{"formula": "lithium iridate (Li2IrO3)", "sg": "C2/m, no. 12", "case": "uniaxially strained by +2% along [001]", "xc": "HSE06@PBE", "magnetization M [μ_B/atom]": 0.2}
{"formula": "GaMn3Li2O8", "sg": "R-3m, no. 166", "case": "shear strain of +0.75% between the [11-20] and [0001] directions", "xc": "DFT-PBEsol", "magnetization M [μ_B/atom]": 0.6}
{"formula": "CoFeB2", "sg": "Pmn21, no. 31", "case": "+3% (001) biaxial strain", "xc": "DFT-PBE", "magnetization M [μ_B/atom]": 0.3}
{"formula": "B2 FeCo", "sg": "Pm-3m", "xc": "DFT-r2SCAN", "magnetization M [μ_B/atom]": 2.4, "observed": "saturation moment per atom 2.4 μB (nearly complete atomic order)"}
{"formula": "SrMnF4", "sg": "I4/mcm", "xc": "AM05+U", "magnetization M [μ_B/atom]": 0.8}
{"formula": "ScFeBC", "sg": "P4mm", "xc": "DFT-r2SCAN", "magnetization M [μ_B/atom]": 0.5}
{"formula": "Ru2CaSrO6", "sg": "Imm2, no. 44", "case": "uniaxially strained by +2% along [100]", "xc": "WC", "magnetization M [μ_B/atom]": 0.4}
{"formula": "Pt2TiSeTe5", "sg": "P3m1, no. 156", "xc": "PBE+D3(BJ)", "magnetization M [μ_B/atom]": 0.0}
{"formula": "Mn2SrAs2", "sg": "P-3m1, no. 164", "xc": "DFT (LDA)", "remark": "not the ground state", "magnetization M [μ_B/atom]": 0.8}
{"formula": "vanadyl molybdate (VMoO5)", "sg": "P4/n, no. 85", "case": "-1.2% (001) biaxial strain", "xc": "rev-vdW-DF2", "magnetization M [μ_B/atom]": 0.1}
{"formula": "Cr3YLa2O9", "sg": "P63cm, no. 185", "xc": "PBE+U", "magnetization M [μ_B/atom]": 0.6}
{"formula": "Nb4FeGeSi2", "sg": "I4/mcm", "xc": "DFT-PBE", "magnetization M [μ_B/atom]": 0.3}
{"formula": "CaCo2As2", "sg": "I4/mmm", "xc": "DFT-r2SCAN", "magnetization M [μ_B/atom]": 0.3}
{"formula": "Cs2KCr2F9", "sg": "P63/mmc", "xc": "PBE+U", "magnetization M [μ_B/atom]": 0.0}
{"formula": "Mn8Zr3Si", "sg": "P3m1, no. 156", "case": "uniaxially strained by +1.2% along [0001]", "xc": "DFT-PBE", "magnetization M [μ_B/atom]": 0.1}
{"formula": "RePt2SnS8", "sg": "Cm, no. 8", "xc": "DFT (LDA)", "magnetization M [μ_B/atom]": 0.0}